Computed values

Pt-Cu-Sn-Pb compound Pt6Cu8SnPb in P-1, #2, -1.5% biaxial strain in the (001) plane, other dimensions held
functional: HSE06
density of states within about 0.4 eV of the Fermi level: 0.230 states/eV per atom

Ni-Ag compound NiAg in Pmma, #51, spins alternating (100) planes
functional: TM
density of states within about 0.4 eV of the Fermi level: 1.627 states/eV per atom
largest spin moment on one atom: 0.000 μB

Mg3InHf4Co6 in Pm
functional: vdW-DF2
remark: doubtful: the average over energy may be far from the value at the Fermi level itself, and can even change the other way
density of states within about 0.4 eV of the Fermi level: 0.863 states/eV per atom

Ti-Nb-W-Ru compound Ti2Nb2WRu3 in P4mm, #99, P4mm order with 17% unlike pairs
functional: optB86b-vdW
density of states within about 0.4 eV of the Fermi level: 0.674 states/eV per atom

titanium cobalt germanide (TiCo6Ge6) in P6/mmm, #191, -2.25% uniaxial strain along [0001], other dimensions held
functional: HSE06
density of states within about 0.4 eV of the Fermi level: 0.236 states/eV per atom

Mg-La-Nd-Ag compound Mg4La2NdAg4 in Immm, #71
functional: PBEsol
remark: doubtful: the run may have ended in a false, metastable or unconverged electronic or spin state
density of states within about 0.4 eV of the Fermi level: 1.583 states/eV per atom
spin polarisation near the Fermi level: 52.98 %

C10H12Cl2AuN4O2 in P-1, #2
functional: r2SCAN
remark: doubtful: a missing or small moment may come from starting with too little spin, or none
density of states within about 0.4 eV of the Fermi level: 0.088 states/eV per atom

Ir2Bi5O12 in C2/m
functional: PBEsol
density of states within about 0.4 eV of the Fermi level: 0.313 states/eV per atom

Sr2NiO3I in P4/nmm, #129
functional: AM05
density of states within about 0.4 eV of the Fermi level: 0.560 states/eV per atom
spin polarisation near the Fermi level: 3.17 %
largest spin moment on one atom: 0.592 μB

iron germanide (Fe13Ge3) in Pm-3m, #221, +1.5% biaxial strain in the (001) plane, other dimensions held
functional: PBEsol
density of states within about 0.4 eV of the Fermi level: 0.944 states/eV per atom
spin polarisation near the Fermi level: -11.21 %
largest spin moment on one atom: 2.506 μB
energy relative to the unstrained cell: 5.877 meV/atom
mean in-plane stress, positive in tension: 5.547 GPa

Sc-Co-Ga compound Sc2Co9Ga in P4/mmm, #123
functional: PBEsol+SOC
density of states within about 0.4 eV of the Fermi level: 1.410 states/eV per atom
largest spin moment on one atom: 1.556 μB
largest orbital moment on one atom, in size: 0.105 μB

Ta-V-Mn-Co compound Ta3VMn4Co8 in Pm-3m, #221, +1.5% biaxial strain in the (111) plane, other dimensions held
functional: PBEsol
density of states within about 0.4 eV of the Fermi level: 0.752 states/eV per atom
spin polarisation near the Fermi level: 28.03 %
largest spin moment on one atom: 3.282 μB
energy relative to the unstrained cell: 8.581 meV/atom
mean in-plane stress, positive in tension: 7.174 GPa